DFT results

A nanosheet of Hf1 S1 Se1 (R3m, rhombohedral) (1L) was studied in PBEsol, where its calculated smallest direct gap equals 1.190 eV.
The (110) surface of rock-salt BaTe (Fm-3m) (9.8 Å film) was studied in HSEsol, where its calculated band gap equals 2.18 eV.
Substitutional C on the N site (C$_{N}$) (site 2 of 2) in delta-MoN (P6$_3$mc, hexagonal) (substituted fraction x = 1/16) was studied in PBE, where its lattice constant a equals 5.744 Å, its lattice constant c equals 5.665 Å, its mean distance from the doped site to its 6 nearest neighbours equals 2.165 Å and its change in volume per atom equals 0.181 %.
A neutral C interstitial defect (C$_{i}$) in Fe1 Ni1 Pt1 (Cm, monoclinic) (vs. pure elements, 36 atoms/cell) was studied in PBE, where its formation energy equals 0.78 eV.
ordered Mg$_{0.5}$Zn$_{0.5}$SnO$_3$ (R3, rhombohedral) was studied in MACE-MPA-0 (machine-learned potential), where its bulk modulus equals 147 GPa.
The (110) surface of YSc3InN5 (I4mm) (4.6 Å film) was studied in r2SCAN, where its electron affinity equals 2.13 eV.
the (11$\bar{2}$0) CuPt-ordered GaAs$_{0.5}$Sb$_{0.5}$ surface (R3m, rhombohedral) (film 8.3 angstroms in thickness) was studied in PBEsol, where its mean distance to the nearest neighbour equals 2.502 Å, its distance between the film's outermost nuclei equals 7.185 Å and its shortest distance between two atoms equals 2.448 Å.
the (100) Ge1 Si5 surface (I$\bar{4}$m2, tetragonal) (d$_{slab}$ = 7.7 Å, hydrogen termination) was studied in HSE06@PBE, where its ionization energy equals 5.07 eV.
Substitutional Cl on the S site (Cl$_{S}$) in defect chalcopyrite ZnGa$_2$S$_4$ (substituted fraction x = 1/20) was studied in r2SCAN, where its lattice constant a equals 5.356 Å, its lattice constant c equals 10.44 Å, its mean distance from the doped site to its 3 nearest neighbours equals 2.544 Å and its change in volume per atom equals 2.023 %.
ordered W$_{0.5}$Mo$_{0.5}$Si$_2$ (Cmmm, orthorhombic) was studied in PET-MAD-S 1.6 (machine-learned potential), where its bulk modulus equals 197 GPa.
As measured, the (001) surface of NaCl (Fm-3m) has a surface energy of 0.3 J/m² ((001) face, extrapolated to 0 K, cleavage or contact angle). the (001) rock-salt NaCl surface (film 5.6 angstroms in thickness) was studied in SCAN (remark: doubtful: it includes the strain energy of another functional's geometry), where its surface energy equals 0.21 J/m².
Within HSE06@PBE, a neutral O vacancy (V$_{O}$) (next to 4 Mg and 2 Zn) in ordered Mg$_{0.8}$Zn$_{0.2}$O (C2/m, monoclinic) (calculated in a cell of 30 atoms) is found to have a calculated widest gap near the Fermi level of 3.993 eV and a calculated gap between filled and empty levels of 3.993 eV.